Calculated properties

Within G0W0@ωB97X-D3(BJ)//ωB97X-D3(BJ), gaseous Mo(EtCp)(CO)(NO) (name: carbonyl(ethylcyclopentadienyl)(nitrosyl)molybdenum) (remark: not checked against measurements) is found to have an ionisation energy of occupied level 19, counted from the highest, degenerate levels grouped of 20.6 eV, an ionisation energy of occupied level 20, counted from the highest, degenerate levels grouped of 22.8 eV, an ionisation energy of occupied level 21, counted from the highest, degenerate levels grouped of 24.9 eV, an ionisation energy of occupied level 22, counted from the highest, degenerate levels grouped of 27.3 eV, an ionisation energy of occupied level 23, counted from the highest, degenerate levels grouped of 33.5 eV and an ionisation energy of occupied level 24, counted from the highest, degenerate levels grouped of 34.3 eV.

gaseous IrCp(py) (name: (cyclopentadienyl)(pyridine)iridium) was studied in G0W0@ωB97X-D3(BJ)//ωB97X-D3(BJ) (remark: not checked against measurements), where its ionisation energy of occupied level 19, counted from the highest, degenerate levels grouped equals 20.0 eV, its ionisation energy of occupied level 20, counted from the highest, degenerate levels grouped equals 23.0 eV, its ionisation energy of occupied level 21, counted from the highest, degenerate levels grouped equals 25.1 eV, its ionisation energy of occupied level 22, counted from the highest, degenerate levels grouped equals 27.4 eV and its ionisation energy of occupied level 23, counted from the highest, degenerate levels grouped equals 28.2 eV.

gaseous SiF3(NiPr2) (name: (diisopropylamino)trifluorosilane) was studied in G0W0@ωB97X-D3(BJ)//ωB97X-D3(BJ), where its ionisation energy of occupied level 19, counted from the highest, degenerate levels grouped equals 18.9 eV and its ionisation energy of occupied level 20, counted from the highest, degenerate levels grouped equals 19.9 eV.

gaseous FeF2(CO)3 (name: tricarbonyldifluoroiron) was studied in G0W0@ωB97X-D3(BJ)//ωB97X-D3(BJ) (remark: not checked against measurements), where its ionisation energy of occupied level 19, counted from the highest, degenerate levels grouped equals 17.0 eV, its ionisation energy of occupied level 20, counted from the highest, degenerate levels grouped equals 17.6 eV, its ionisation energy of occupied level 21, counted from the highest, degenerate levels grouped equals 18.0 eV, its ionisation energy of occupied level 22, counted from the highest, degenerate levels grouped equals 20.6 eV, its ionisation energy of occupied level 23, counted from the highest, degenerate levels grouped equals 33.7 eV and its ionisation energy of occupied level 24, counted from the highest, degenerate levels grouped equals 36.8 eV.

gaseous MoOCl(OEt) (name: chloro(ethoxo)oxomolybdenum) was studied in G0W0@ωB97X-D3(BJ)//ωB97X-D3(BJ) (remark: not checked against measurements), where its ionisation energy of occupied level 19, counted from the highest, degenerate levels grouped equals 27.8 eV, its ionisation energy of occupied level 20, counted from the highest, degenerate levels grouped equals 28.3 eV and its ionisation energy of occupied level 21, counted from the highest, degenerate levels grouped equals 31.0 eV.

Within G0W0@ωB97X-D3(BJ)//ωB97X-D3(BJ), gaseous InMe2(NMe3) (name: dimethyl(trimethylamine)indium) (remark: not checked against measurements) is found to have an ionisation energy of occupied level 19, counted from the highest, degenerate levels grouped of 23.7 eV and an ionisation energy of occupied level 20, counted from the highest, degenerate levels grouped of 29.5 eV.

Within G0W0@ωB97X-D3(BJ)//ωB97X-D3(BJ), gaseous Co(CO)2(NO)(N2) (name: dicarbonyl(dinitrogen)(nitrosyl)cobalt) (remark: not checked against measurements; spin-contaminated) is found to have an ionisation energy of occupied level 19, counted from the highest, degenerate levels grouped of 20.2 eV, an ionisation energy of occupied level 20, counted from the highest, degenerate levels grouped of 20.7 eV, an ionisation energy of occupied level 21, counted from the highest, degenerate levels grouped of 22.2 eV, an ionisation energy of occupied level 22, counted from the highest, degenerate levels grouped of 35.2 eV, an ionisation energy of occupied level 23, counted from the highest, degenerate levels grouped of 35.4 eV and an ionisation energy of occupied level 24, counted from the highest, degenerate levels grouped of 35.8 eV.

Within G0W0@ωB97X-D3(BJ)//ωB97X-D3(BJ), gaseous GeCl2(NEtMe) (name: dichloro(ethylmethylamido)germanium) (remark: not checked against measurements) is found to have an ionisation energy of occupied level 19, counted from the highest, degenerate levels grouped of 20.1 eV, an ionisation energy of occupied level 20, counted from the highest, degenerate levels grouped of 22.3 eV, an ionisation energy of occupied level 21, counted from the highest, degenerate levels grouped of 24.4 eV, an ionisation energy of occupied level 22, counted from the highest, degenerate levels grouped of 24.5 eV, an ionisation energy of occupied level 23, counted from the highest, degenerate levels grouped of 25.1 eV and an ionisation energy of occupied level 24, counted from the highest, degenerate levels grouped of 28.3 eV.

gaseous HfCl3(NEt2) (name: trichloro(diethylamido)hafnium) was studied in G0W0@ωB97X-D3(BJ)//ωB97X-D3(BJ) (remark: not checked against measurements), where its ionisation energy of occupied level 19, counted from the highest, degenerate levels grouped equals 24.9 eV and its ionisation energy of occupied level 20, counted from the highest, degenerate levels grouped equals 27.9 eV.

gaseous Si(OMe)2(OiPr) (name: isopropoxodimethoxosilicon) was studied in G0W0@ωB97X-D3(BJ)//ωB97X-D3(BJ) (remark: not checked against measurements), where its ionisation energy of occupied level 19, counted from the highest, degenerate levels grouped equals 17.9 eV, its ionisation energy of occupied level 20, counted from the highest, degenerate levels grouped equals 19.7 eV, its ionisation energy of occupied level 21, counted from the highest, degenerate levels grouped equals 22.5 eV, its ionisation energy of occupied level 22, counted from the highest, degenerate levels grouped equals 22.6 eV, its ionisation energy of occupied level 23, counted from the highest, degenerate levels grouped equals 24.7 eV and its ionisation energy of occupied level 24, counted from the highest, degenerate levels grouped equals 30.8 eV.

gaseous Ti(C5Me5)(OMe)2 (name: dimethoxo(pentamethylcyclopentadienyl)titanium) was studied in G0W0@ωB97X-D3(BJ)//ωB97X-D3(BJ) (remark: not checked against measurements), where its ionisation energy of occupied level 19, counted from the highest, degenerate levels grouped equals 20.0 eV, its ionisation energy of occupied level 20, counted from the highest, degenerate levels grouped equals 21.3 eV, its ionisation energy of occupied level 21, counted from the highest, degenerate levels grouped equals 22.8 eV, its ionisation energy of occupied level 22, counted from the highest, degenerate levels grouped equals 24.3 eV, its ionisation energy of occupied level 23, counted from the highest, degenerate levels grouped equals 26.8 eV and its ionisation energy of occupied level 24, counted from the highest, degenerate levels grouped equals 29.4 eV.

Within G0W0@ωB97X-D3(BJ)//ωB97X-D3(BJ), gaseous NiOBr (name: bromooxonickel) (remark: not checked against measurements) is found to have an ionisation energy of occupied level 19, counted from the highest, degenerate levels grouped of 28.3 eV and an ionisation energy of occupied level 20, counted from the highest, degenerate levels grouped of 31.1 eV.

Within G0W0@ωB97X-D3(BJ)//ωB97X-D3(BJ), gaseous RhF2(NH2) (name: amidodifluororhodium) (remark: not checked against measurements; a ground state's spin is unsure) is found to have an ionisation energy of occupied level 19, counted from the highest, degenerate levels grouped of 27.6 eV, an ionisation energy of occupied level 20, counted from the highest, degenerate levels grouped of 28.4 eV and an ionisation energy of occupied level 21, counted from the highest, degenerate levels grouped of 34.5 eV.

gaseous NbCl4(NHtBu) (name: (tert-butylamido)tetrachloroniobium) was studied in G0W0@ωB97X-D3(BJ)//ωB97X-D3(BJ) (remark: not checked against measurements), where its ionisation energy of occupied level 19, counted from the highest, degenerate levels grouped equals 17.1 eV, its ionisation energy of occupied level 20, counted from the highest, degenerate levels grouped equals 19.4 eV, its ionisation energy of occupied level 21, counted from the highest, degenerate levels grouped equals 23.1 eV, its ionisation energy of occupied level 22, counted from the highest, degenerate levels grouped equals 24.3 eV, its ionisation energy of occupied level 23, counted from the highest, degenerate levels grouped equals 24.9 eV and its ionisation energy of occupied level 24, counted from the highest, degenerate levels grouped equals 25.0 eV.

Within G0W0@ωB97X-D3(BJ)//ωB97X-D3(BJ), gaseous Rh(hfac)(cod) (name: (1,5-cyclooctadiene)(hexafluoroacetylacetonato)rhodium) (remark: not checked against measurements) is found to have an ionisation energy of occupied level 19, counted from the highest, degenerate levels grouped of 14.9 eV, an ionisation energy of occupied level 20, counted from the highest, degenerate levels grouped of 15.1 eV, an ionisation energy of occupied level 21, counted from the highest, degenerate levels grouped of 15.3 eV, an ionisation energy of occupied level 22, counted from the highest, degenerate levels grouped of 15.7 eV, an ionisation energy of occupied level 23, counted from the highest, degenerate levels grouped of 15.7 eV and an ionisation energy of occupied level 24, counted from the highest, degenerate levels grouped of 15.8 eV.

Within G0W0@ωB97X-D3(BJ)//ωB97X-D3(BJ), gaseous Ir(MeCp)(C2H4) (name: (ethylene)(methylcyclopentadienyl)iridium) (remark: not checked against measurements) is found to have an ionisation energy of occupied level 19, counted from the highest, degenerate levels grouped of 24.2 eV and an ionisation energy of occupied level 20, counted from the highest, degenerate levels grouped of 27.4 eV.

gaseous RhCp(NMe3) (name: (cyclopentadienyl)(trimethylamine)rhodium) was studied in G0W0@ωB97X-D3(BJ)//ωB97X-D3(BJ) (remark: not checked against measurements), where its ionisation energy of occupied level 19, counted from the highest, degenerate levels grouped equals 16.6 eV, its ionisation energy of occupied level 20, counted from the highest, degenerate levels grouped equals 16.8 eV, its ionisation energy of occupied level 21, counted from the highest, degenerate levels grouped equals 17.2 eV, its ionisation energy of occupied level 22, counted from the highest, degenerate levels grouped equals 20.5 eV, its ionisation energy of occupied level 23, counted from the highest, degenerate levels grouped equals 21.6 eV and its ionisation energy of occupied level 24, counted from the highest, degenerate levels grouped equals 23.5 eV.

gaseous WF4(OH) (name: tetrafluoro(hydroxo)tungsten) was studied in G0W0@ωB97X-D3(BJ)//ωB97X-D3(BJ) (remark: not checked against measurements), where its ionisation energy of occupied level 19, counted from the highest, degenerate levels grouped equals 37.9 eV.

Within G0W0@ωB97X-D3(BJ)//ωB97X-D3(BJ), gaseous GeEtCl2 (name: dichloro(ethyl)germanium) (remark: not checked against measurements) is found to have an ionisation energy of occupied level 19, counted from the highest, degenerate levels grouped of 25.4 eV.